## monoclinic zirconia [P21/c, #14], Ca–Ta complex (Ca_Zr–Ta_Zr), most stable geometry for each charge state
HSE06 results
remark: not checked against measurements
lowest principal value of the elastic dipole tensor for q = -1, E_F = E_VBM (positive = expansive): 1.8 eV
intermediate principal value of the elastic dipole tensor (positive = expansive) for charge state -1, Fermi level at the VBM: 3.2 eV
P_1 in the -1 charge state for E_F = E_v (elastic dipole principal values ordered P_1 ≥ P_2 ≥ P_3, positive for dilatation of the crystal): 8.6 eV

## Al vacancy near the SiO2/polar-Al0.25Ga0.75N interfaces, 3.9 Å into the Al0.25Ga0.75N from interface 2 (N-face (000-1) Al0.25Ga0.75N against SiO2), site bonded to 4 N
r2SCAN results
remark: one site in one model; one charge is only metastable; the defect moves or rebonds away from this site; not converged with the cell's size; the same calculation in HSE06 missed its lab check
(+4/+3) charge transition level above the VBM of Al0.25Ga0.75N: -0.54 eV

## transition state of the gas-phase ligand exchange Ir(acac)(cod) + SiH(CH3)3 → IrH(cod) + Si(CH3)3(OC(CH3)(CHC(CH3)(O))), singlet path, step 2 of 2; acac: acetylacetonate, cod: 1,5-cyclooctadiene
ωB97X-D3(BJ) results
Ir–O distance (bond broken in the reaction): 2.19 Å
iridium-oxygen bond order from Mayer analysis for the bond that the reaction breaks: 0.34
Si–H distance (bond broken in the reaction): 2.74 Å
silicon-hydrogen bond order from Mayer analysis for the bond that the reaction breaks: 0.05
iridium–hydrogen distance for the bond that the reaction forms: 1.63 Å
Mayer bond index of the Ir-H bond that the reaction creates: 0.87

## W_2 on clean hexagonal La2O3(0001), lowest-energy 2D structure, lying flat
r2SCAN+rVV10 results
shortest W-W distance in the cluster: 2.16 Å
d_min to surface O: 2.05 Å
cluster charge by Bader (QTAIM) partitioning: 0.45 e
Hirshfeld-partitioned net spin moment on the supported cluster: 0.0 μB
metal–support adhesion energy of the whole cluster, with the free cluster held in its adsorbed shape (positive if bound): 3.69 eV

## In-Ga-O in the amorphous phase (In:Ga at. ratio 1:2), O atom (bonded to 2 In and 1 Ga at 1.84 to 2.09 Å), quenched sample no. 8, free of defects
r2SCAN results
remark: such values missed their lab check; a learned potential made the glass
¹⁷O quadrupolar coupling constant C_Q: -4.71 MHz
η_Q: 0.88

## amorphous multicomponent oxide with In, Ga and Zn cations in a mole ratio of 1:3:2, mean spectrum of 8 random O atoms, no defects, quench #7, broadening = 1 eV, energy calibrated to expt. ZnO peak
r2SCAN with half a core hole results
remark: not checked against measurements; a learned potential made the glass
oxygen K-edge photoabsorption cross section at peak 1 of 2: 0.97 Mb
absolute height of the 2nd of 2 peaks in the oxygen K-edge absorption spectrum: 1.11 Mb

## the gas-phase oxidative addition Cu(acac) + H2O → CuH(acac)(OH), acac: acetylacetonate
transition-state theory with Eckart tunneling on CCSD(T)//ωB97X-D3(BJ) results
remark: the same calculation in ωB97M-V missed its lab check on rates; in ωB97M-V at 300 °C it's limited by the product's own Gibbs energy, so only an upper bound; a species has a lower, rearranged form; may be far slower at low pressure; its basis overbinds saddles with such heavy atoms, so the barrier is probably too low
log₁₀[k_∞(100 °C)/(cm³ molec⁻¹ s⁻¹)]: -24.3
log₁₀[k_∞(200 °C)/(cm³ molec⁻¹ s⁻¹)]: -22.0
log₁₀[k_∞(300 °C)/(cm³ molec⁻¹ s⁻¹)]: -20.4
log₁₀[k_∞(400 °C)/(cm³ molec⁻¹ s⁻¹)]: -19.3

## aqueous conversion of [Ga(C3H4N2)3(H2O)3]³⁺ (octahedral, singlet, ligand bound by 3 ring N, protonated at ring N ×3) to [Ga(C3H4N2)3(H2O)2]³⁺ (trigonal bipyramidal, singlet, ligand bound by 3 ring N, protonated at ring N ×3), balanced by liquid water; ligand, in any protonation state: imidazole
LC-ωPBE-D3(BJ)/SMD//B3LYP-D4 with no outer waters results
remark: not checked against measurements
standard Gibbs free energy change at 25 °C: 8.0 kJ/mol

## a 4-layer stack of GaS in AbbA BccB CbbC AccA stacking, sites lettered from the bottom, anions in capitals
optB86b-vdW results
remark: not checked against measurements
valence band maximum with respect to the top-surface vacuum level: -5.886 eV
conduction band edge with respect to the vacuum level above the slab: -4.091 eV

## 4H-silicon carbide, C–P complex (C_Si–P_Si), most stable geometry for each charge state
DD-r2SCAN results
remark: not checked against measurements
lowest principal value of the elastic dipole tensor for q = +1, E_F = E_VBM (positive = expansive): -20.5 eV
intermediate principal value of the elastic dipole tensor (positive = expansive) for charge state +1, Fermi level at the VBM: -17.6 eV
P_1 in the +1 charge state for E_F = E_v (elastic dipole principal values ordered P_1 ≥ P_2 ≥ P_3, positive for dilatation of the crystal): -16.0 eV

## restructured C54 TiSi2(001) with 0.6 I nm⁻² adsorbed on the initially bare surface, periodic surface cell, 1.57 nm² in area
rev-vdW-DF2//r2SCAN+rVV10 results
WF: 4.65 eV
shift in work function (ΔΦ) caused by the surface modification: 0.06 eV

## gaseous Ti(OMe)4(SMe2), name: (dimethyl sulfide)tetramethoxotitanium
binary-encounter-Bethe (BEB) theory on G0W0 levels//ωB97X-D3(BJ) results
remark: not checked against measurements
peak electron-impact TICS: 34.8 Å²
peak position of the electron-impact ionization cross section: 77 eV

## excess sulfur atom in a-WSi2, in one cell, at the most stable site, with nearby atoms Si 2.19, Si 2.36, Si 2.36, W 2.47 Å away, without zero-point energy
RPBE on rescaled r2SCAN geometries results
remark: not checked against measurements; a most stable site has a host atom moved to another place, and a lower one may have been missed; a learned potential made the glass
solution energy per atom at the most stable site relative to triplet S2 gas: -0.64 eV

## the intermediate in the aqueous cleavage of the Si-C bond of Si(OH)3-C6H5 (a cluster model of a low-k film, as made or after a plasma) by OH⁻, 3 further explicit waters, etchant at 1 mol/L, associative path; at this point: adduct
ωB97M-V/SMD//B3LYP-D4 results
Wiberg bond index (WBI) for the Si-C bond to the departing group: 0.68
IAO partial charge of the central Si: 1.77 e
leaving-carbon IAO charge: -0.41 e

## gaseous LaCl2(OEt), name: dichloro(ethoxo)lanthanum
G0W0@ωB97X-D3(BJ)//ωB97X-D3(BJ) results
remark: not checked against measurements
binding energy of the occupied level numbered 7 from the HOMO, degenerate sets counted once: 13.5 eV
binding energy of the occupied level numbered 8 from the HOMO, degenerate sets counted once: 14.2 eV
binding energy of the occupied level numbered 9 from the HOMO, degenerate sets counted once: 15.6 eV
binding energy of the occupied level numbered 10 from the HOMO, degenerate sets counted once: 16.2 eV
binding energy of the occupied level numbered 11 from the HOMO, degenerate sets counted once: 20.2 eV
binding energy of the occupied level numbered 12 from the HOMO, degenerate sets counted once: 22.8 eV

## gas-phase dissociative ionization e⁻ + Sc(NEtMe)2(OH) → Sc(NEtMe)2⁺ (rearranged) + OH + 2 e⁻
B2GP-PLYP-D3(BJ)//ωB97X-D3(BJ) results
remark: not checked against measurements
thermochemical threshold E_th(0 K): 10.36 eV

## dissociation of adsorbed SiH3Cl into adsorbed SiH2Cl and H on the Cl-covered, Si-terminated NiSi2(111) surface (9.5 Cl nm⁻²), slab area 1.15 × 10⁻¹⁴ cm² per cell
harmonic transition-state theory on r2SCAN+rVV10//rev-vdW-DF2 results
remark: the same calculation in rev-vdW-DF2 missed its lab check on clean surfaces' barriers; the surface itself rearranges; the layer rearranges into a higher form than its reference, and a lower one may exist
decadic logarithm of the forward rate coefficient in s⁻¹ at 200 °C: -8.6
decadic logarithm of the forward rate coefficient in s⁻¹ at 300 °C: -5.1
decadic logarithm of the forward rate coefficient in s⁻¹ at 400 °C: -2.7
log₁₀(k_−1/s⁻¹), reverse step, per site with θ = 1 for each reacting adsorbate, T = 300 °C: 2.9
log₁₀ of the reaction probability per gas-surface collision at 300 °C, without blocking by the layer: -17.9

## hafnon (hafnium silicate), Zn-on-Hf substitution (Zn_Hf), μ_tot(q = 0) = 0 μB, μ_tot(q = -1) = 1 μB, q = -1 in a metastable atomic configuration
r2SCAN results
remark: the spin is unsure; one charge is never the lowest (negative U); less sure for a partly filled level; one vibration describes it poorly; from an extrapolated curve; such values missed their lab check
mean number of phonons emitted (Huang–Rhys factor) on relaxing in charge state 0 from the charge -1 geometry: 5.5

## bare Cu(100) slab, surface Cu atom (bonded to H and 8 Cu; level with the adsorbate-free surface's top heavy atom; one of 4 alike) beside the adsorbed product of the step H2O → OH* + H* (H2O dissociates at a bond to H), adsorbed at an areal density of 0.99/nm²
r2SCAN ΔSCF on r2SCAN+rVV10 geometries results
remark: the product may have lower forms
Cu 2p3/2 core-level binding energy (CLBE, Fermi-level reference, aligned to one measured peak): 932.63 eV
XPS chemical shift of Cu 2p3/2 from the substrate component: -0.18 eV
Cu 2p3/2 XPS shift due to initial-state effects, measured from the substrate's own peak: -0.42 eV
final-state component of the Cu 2p3/2 CLS (referenced to the substrate line): 0.24 eV

## initially bare NiSi(010), in the setting Pnma, whose b is the shortest axis, after adsorbing 7.1 O per nm², 1.13 nm² cell
r2SCAN+rVV10 results
remark: a rebuilt layer, which a real surface needn't reach; the starting surface has a lower form
mean net atomic charge (Bader) before modification, surface Si that gains 1 added O neighbours: 0.28 e
Q_Bader (mean, after modification) of surface Si bonded to 1 added O: 1.27 e
mean back-bond length before the modification step for surface silicon that takes up 1 added O (only bonds to nickel and silicon that remain intact): 2.354 Å
average bond length d_avg of unbroken back bonds to Ni and Si (modified surface, surface Si bonded to 1 added O): 2.334 Å

## O_i near the SiO2/GaN interfaces (polar faces of GaN), 5.1 Å into the GaN from interface 2, the N face, (000-1), of GaN against SiO2, bonded to 4 Ga at charge +2, bonded to 3 Ga at charge -2
r2SCAN results
remark: one site in one model; one charge is only metastable; the same calculation in HSE06 missed its lab check
(0/-1) charge transition level above the VBM of GaN: 2.70 eV

## Ru [P63/mmc], solute W on the (0001) surface, unreconstructed, with the A step (close-packed, with a square microfacet), on the vicinal (01-19) surface with terraces 10.5 Å wide on average, between A and B steps in turn, one W per 8.1 Å of step
PBEsol results
remark: the same calculation in r2SCAN+rVV10 missed its lab check
terrace-to-step segregation energy (lowest-energy site on each, positive for enrichment at steps): 0.24 eV
step energy change Δβ per unit length (W moved from terrace to step): -30 meV/Å
log₁₀(θ_step/θ_terrace) for the most favorable step and terrace sites in the dilute Boltzmann limit at 25 °C: 4.1
log₁₀(θ_step/θ_terrace) for the most favorable step and terrace sites in the dilute Boltzmann limit at 200 °C: 2.6
log₁₀(θ_step/θ_terrace) for the most favorable step and terrace sites in the dilute Boltzmann limit at 400 °C: 1.8

## surface reaction N2H4(ads) → 2 NH2(ads) on Mo(110) with C6H6 preadsorbed at a coverage of 1.7 nm⁻², slab area 1.75 × 10⁻¹⁴ cm² per cell
harmonic transition-state theory on r2SCAN+rVV10//rev-vdW-DF2 results
remark: the same calculation in rev-vdW-DF2 missed its lab check on clean surfaces' barriers
decadic logarithm of the forward rate coefficient in s⁻¹ at 200 °C: 10.9
decadic logarithm of the forward rate coefficient in s⁻¹ at 300 °C: 11.3
decadic logarithm of the forward rate coefficient in s⁻¹ at 400 °C: 11.7
log₁₀(k_−1/s⁻¹), reverse step, per site with θ = 1 for each reacting adsorbate, T = 300 °C: -16.0

## added Ni atom in a-Y2Si2O7, net charge 0, mean of per-cell minimum-energy sites
DD-PBE0 on r2SCAN geometries results
remark: not checked against measurements; a learned potential made the glass; the glass settled further in some cells
E_sol (ref. free Ni atom): -1.36 eV